First-principles data

compound  system  method  remark  result
hexagonal niobium diboride (0001) on top of rhombohedral LiRhO₂(0001)  -  r2SCAN+rVV10  -  closest atomic contact across the interface 2.23 angstrom; interfacial dipole energy 3.59 eV
tetragonal tungsten disilicide (101) on an orthorhombic lanthanum yttrium oxide (001) substrate  -  r2SCAN+rVV10 with HSE06 band edges  this method failed a lab check: a barrier's change between two metals on one substrate  n-type Schottky barrier 2.74 eV; p-type Schottky barrier 3.62 eV
L12 ScRh₃(111) on top of rhombohedral alumina(0001)  -  r2SCAN+rVV10  -  closest atomic contact across the interface 2.29 angstrom; interfacial dipole energy 0.55 eV
Nb₃Pt/O-terminated diamond(111)  -  r2SCAN with HSE06 band edges  this method failed its lab check  n-type Schottky barrier 3.40 eV; p-type Schottky barrier 1.90 eV
indium(101) on top of Mo-terminated molybdenum monocarbide (0001)  -  r2SCAN+rVV10  -  ideal work of separation (W_sep) 2.85 J m⁻²; work of adhesion Wad (at most 2γ_metal) 1.03 J m⁻²; Young–Dupré contact angle 0 °; equilibrium interfacial distance d0 2.40 angstrom
2D heterostructure Mo₀.₂₅W₀.₇₅S₂/HfSSe  -  r2SCAN+rVV10 with HSE06 band edges  this method failed a lab check: barrier for holes  VBO (HfSSe − Mo₀.₂₅W₀.₇₅S₂) -0.222 eV
rhombohedral titanium(III) oxide (0001) on a monoclinic arsenic triselenide (010) substrate  -  r2SCAN+rVV10 with HSE06 band edges  this method failed a lab check: a barrier's change between two metals on one substrate  n-type Schottky barrier 0.68 eV; p-type Schottky barrier 1.29 eV
C in place of Si at the interface of WSi2(110) on Si(111)  1.95×10¹⁴ per cm²  r2SCAN  the contact is strongly strained; a lone dopant may differ; an idealized interface; this method failed its lab check  E(Si site, interior of Si) − E(main interface site) 1.23 eV; energy change on moving the solute from the main interface site to a substitutional site in the 6th Si atomic layer 1.16 eV; energy at the substitutional site in the third Si atomic layer relative to the main interface site 1.05 eV; E(Si site, 2nd atomic layer of Si) − E(main interface site) 0.00 eV; total energy with the impurity replacing Si in the first atomic layer of Si minus that with it at the main interface site 0.59 eV; energy on the Si site in the first atomic layer of WSi₂ relative to the main interface site 0.16 eV
P-3m1 Ge2Sb2Te5(0001) on F-43m VFeSb(110)  -  r2SCAN+rVV10  -  separation work 1.18 J m⁻²; closest atomic contact across the interface 2.47 angstrom; interfacial dipole energy 0.27 eV
S in place of Si at the interface of TiSi(101) on Si(001)  1.69×10¹⁴ per cm²  r2SCAN  a nearly equal site gives another shift; a lone dopant may differ; an idealized interface; this method failed its lab check  barrier height for electrons (ΦB,n) 0.44 eV; hole barrier height 0.34 eV
carbon impurity on the Si site at a graded Si(111)/SiO₂ interface  at a coverage of 1.95 × 10¹⁴ atoms cm⁻²  HSE06  an idealized interface; this method failed its lab check  segregation energy from bulk Si -0.37 eV; dopant-induced potential step at the SiO₂/Si interface (positive when SiO₂ bands rise relative to Si) -0.04 eV
Hf(0001) on CaCO3(10−14) (calcite structure)  -  r2SCAN+rVV10 with HSE06 band edges  -  n-type Schottky barrier 2.69 eV
Fm-3m NiSi2(110) on Fm-3m LiBr(100)  -  r2SCAN+rVV10  this method failed a lab check: work of separation  separation work 0.29 J m⁻²
Ag(111) on ReB2(10−10) (rhenium diboride structure)  -  r2SCAN+rVV10  -  ideal work of separation (W_sep) 2.85 J m⁻²; work of adhesion Wad (at most 2γ_metal) 2.48 J m⁻²; Young–Dupré contact angle 0 °; equilibrium interfacial distance d0 2.15 angstrom
I41/amd MoB(001) on Pm-3n V3Sn(100)  -  r2SCAN+rVV10  -  separation work 4.05 J m⁻²; closest atomic contact across the interface 2.18 angstrom; Φ(MoB) − Φ(V₃Sn) 0.97 eV
tetragonal silver gallium sulfide (101)/tetragonal copper indium sulfide (101)  -  r2SCAN+rVV10 with dielectric-dependent hybrid r2SCAN band edges  not checked against measurements  VBO (AgGaS₂ − CuInS₂) -0.84 eV; CBO (AgGaS₂ − CuInS₂) 0.66 eV